DFT results

polar o-HfO2 with 6.25% of the cations replaced by Y and 1.56% of the O sites left vacant as compensation, film orientation (111), biaxial strain +2%, alloy model: one Hf30Y2O63 SQS, domain state: single, tensor axes: 1 = long axis, 3 = P direction from the fluorite reference by LDA (remark: not checked against measurements) → C11 345 GPa, C22 385 GPa, C33 382 GPa, C23 122 GPa, C13 104 GPa, C12 131 GPa
polar orthorhombic (Pca21) ZrO2 with Ga on 6.25% of the cation sites and compensating vacancies on 1.56% of the O sites, (001) film at 0% biaxial strain, one quasi-random Zr30Ga2O63 cell, single domain, axis 1 the long one and 3 along the polarization as counted from fluorite by r²SCAN (remark: not checked against measurements) → C11 302 GPa, C22 375 GPa, C33 387 GPa, C23 129 GPa, C13 94 GPa, C12 118 GPa
cerium-doped Hf0.25Zr0.75O2 in the polar Pca2_1 phase, Ce on 3.12% of cation sites, σ = 0, Zr24Hf7CeO64 SQS (one configuration), monodomain, direction 1 = longest axis, direction 3 = +P defined from the fluorite structure by r²SCAN+rVV10 (remark: not checked against measurements) → C11 378 GPa, C22 391 GPa, C33 376 GPa, C23 128 GPa, C13 113 GPa, C12 150 GPa
wurtzite AlN with 4.17% Yb on the cation sublattice, fully relaxed, single Al46Yb2N48 SQS, single domain by r²SCAN (remark: not checked against measurements) → C11 384 GPa, C12 137 GPa, C13 110 GPa, C33 356 GPa, C44 116 GPa
Pca21-phase ZrO2 containing Ce on 12.5% of the cation sites, the dopants grouped on adjacent sites, stress-free Zr28Ce4O64 cell, monodomain, 1 = long axis, 3 = polarization direction with fluorite as the nonpolar reference by r²SCAN (remark: not checked against measurements) → C11 323 GPa, C22 377 GPa, C33 373 GPa, C23 131 GPa, C13 106 GPa, C12 130 GPa
wurtzite ZnO with Li on 16.7% of the cation sites and Al on 16.7% of the cation sites, stress-free, one quasi-random Zn32Li8Al8O48 cell, single domain by r²SCAN+rVV10 (remark: not checked against measurements) → C11 184 GPa, C12 101 GPa, C13 89 GPa, C33 181 GPa, C44 41 GPa
wurtzite Al0.67Sc0.33N with Ga on 16.7% of the cation sites, (0001) film at -3% biaxial strain, one quasi-random Al24Sc16Ga8N48 cell, single domain by r²SCAN (remark: not checked against measurements) → C11 332 GPa, C12 167 GPa, C13 136 GPa, C33 301 GPa, C44 74 GPa
polar o-Hf0.75Zr0.25O2 with 3.12% of the cations replaced by Ba and 1.56% of the O sites left vacant as compensation, σ = 0, Hf23Zr8BaO63 SQS (one configuration), monodomain, direction 1 = longest axis, direction 3 = +P defined from the fluorite structure by GGA-PBEsol (remark: not checked against measurements) → C11 364 GPa, C22 356 GPa, C33 358 GPa, C23 118 GPa, C13 110 GPa, C12 138 GPa
polar o-HfO2 with 6.25% of the cations replaced by Sc and 1.56% of the O sites left vacant as compensation, film orientation (001), biaxial strain +3%, alloy model: one Hf30Sc2O63 SQS, domain state: single, tensor axes: 1 = long axis, 3 = P direction from the fluorite reference by GGA-PBEsol (remark: not checked against measurements) → C11 154 GPa, C22 330 GPa, C33 327 GPa, C23 94 GPa, C13 42 GPa, C12 28 GPa
orthorhombic Pca2₁ HfO2, stress-free, single domain, axis 1 the long one and 3 along the polarization as counted from fluorite by r²SCAN+rVV10 (remark: not checked against measurements) → C11 414 GPa, C22 420 GPa, C33 408 GPa, C23 135 GPa, C13 121 GPa, C12 160 GPa
polar orthorhombic (Pca21) Hf0.5Zr0.5O2 with Y on 6.25% of the cation sites, Ge on 3.12% of the cation sites and compensating vacancies on 1.56% of the O sites, stress-free, one quasi-random Zr15Hf14Y2GeO63 cell, single domain, axis 1 the long one and 3 along the polarization as counted from fluorite by r²SCAN+rVV10 (remark: not checked against measurements) → C11 333 GPa, C22 387 GPa, C33 385 GPa, C23 128 GPa, C13 106 GPa, C12 135 GPa
polar orthorhombic (Pca21) HfO2 with La on 3.12% of the cation sites and Ta on 3.12% of the cation sites, σ = 0, Hf30LaTaO64 SQS (one configuration), monodomain, direction 1 = longest axis, direction 3 = +P defined from the fluorite structure by HSE06 (remark: not checked against measurements) → C11 351 GPa, C22 413 GPa, C33 400 GPa, C23 133 GPa, C13 100 GPa, C12 137 GPa
polar o-HfO2 with 18.8% of the cations replaced by Dy and 4.69% of the O sites left vacant as compensation, σ = 0, Hf26Dy6O61 SQS (one configuration), monodomain, direction 1 = longest axis, direction 3 = +P defined from the fluorite structure by r²SCAN+rVV10 (remark: not checked against measurements; the polar phase is strongly distorted) → C11 356 GPa, C22 405 GPa, C33 403 GPa, C23 138 GPa, C13 121 GPa, C12 132 GPa
wurtzite-type AlN with magnesium substituted on 16.7% and titanium on 16.7% of the cation sites, (0001) film, -1% epitaxial strain, one Al32Mg8Ti8N48 SQS supercell, single-domain state by r²SCAN+rVV10 (remark: not checked against measurements) → C11 345 GPa, C12 150 GPa, C13 122 GPa, C33 289 GPa, C44 97 GPa
polar o-Hf0.5Zr0.5O2 with 6.25% of the cations replaced by La and 1.56% of the O sites left vacant as compensation, film orientation (111), biaxial strain 0%, alloy model: one Hf15Zr15La2O63 SQS, domain state: single, tensor axes: 1 = long axis, 3 = P direction from the fluorite reference by LDA (remark: not checked against measurements) → C11 380 GPa, C22 371 GPa, C33 365 GPa, C23 131 GPa, C13 127 GPa, C12 155 GPa
wurtzite-type AlN with calcium substituted on 33.3% and vanadium on 16.7% of the cation sites, fully relaxed, single Al24Ca16V8N48 SQS, single domain by HSE06 (remark: not checked against measurements) → C11 151 GPa, C12 58 GPa, C13 66 GPa, C33 162 GPa, C44 36 GPa
wurtzite-type AlN with zinc substituted on 8.33% and hafnium on 8.33% of the cation sites, (0001) film, -2% epitaxial strain, one Al40Zn4Hf4N48 SQS supercell, single-domain state by LDA (remark: not checked against measurements) → C11 383 GPa, C12 172 GPa, C13 128 GPa, C33 366 GPa, C44 90 GPa
polar o-HfO2 with 3.12% of the cations replaced by Ca and 1.56% of the O sites left vacant as compensation, film orientation (001), biaxial strain +2%, alloy model: one Hf31CaO63 SQS, domain state: single, tensor axes: 1 = long axis, 3 = P direction from the fluorite reference by r²SCAN (remark: not checked against measurements) → C11 213 GPa, C22 363 GPa, C33 357 GPa, C23 104 GPa, C13 55 GPa, C12 60 GPa
wurtzite-type Al0.67Sc0.33N with zinc substituted on 4.17% and titanium on 4.17% of the cation sites, fully relaxed, single Al28Sc16Ti2Zn2N48 SQS, single domain by r²SCAN (remark: not checked against measurements) → C11 300 GPa, C12 147 GPa, C13 132 GPa, C33 199 GPa, C44 97 GPa
wurtzite GaN with Mg on 8.33% of the cation sites and Si on 8.33% of the cation sites, stress-free, one quasi-random Ga40Mg4Si4N48 cell, single domain by LDA (remark: not checked against measurements) → C11 353 GPa, C12 135 GPa, C13 101 GPa, C33 384 GPa, C44 93 GPa
polar o-HfO2 with 3.12% of the cations replaced by Ba and 1.56% of the O sites left vacant as compensation, film orientation (111), biaxial strain -2%, alloy model: one Hf31BaO63 SQS, domain state: single, tensor axes: 1 = long axis, 3 = P direction from the fluorite reference by GGA-PBEsol (remark: not checked against measurements) → C11 412 GPa, C22 372 GPa, C33 363 GPa, C23 125 GPa, C13 131 GPa, C12 166 GPa
wurtzite ZnO with Mg on 50% of the cation sites, (0001) film at +1% biaxial strain, one quasi-random Zn24Mg24O48 cell, single domain by GGA-PBEsol (remark: not checked against measurements) → C11 191 GPa, C12 107 GPa, C13 99 GPa, C33 150 GPa, C44 47 GPa
V- and N-doped o-HfO2 (Pca2₁), V on 3.12% of cation sites and N on 1.56% of anion sites, σ = 0, Hf31VO63N SQS (one configuration), monodomain, direction 1 = longest axis, direction 3 = +P defined from the fluorite structure by r²SCAN (remark: not checked against measurements) → C11 344 GPa, C22 402 GPa, C33 401 GPa, C23 127 GPa, C13 96 GPa, C12 127 GPa
wurtzite Al0.75Sc0.25N with Ge on 12.5% of the cation sites and compensating vacancies on 4.17% of the cation sites, stress-free, one quasi-random Al28Sc12Ge6N48 cell, single domain by LDA (remark: not checked against measurements) → C11 299 GPa, C12 139 GPa, C13 113 GPa, C33 224 GPa, C44 91 GPa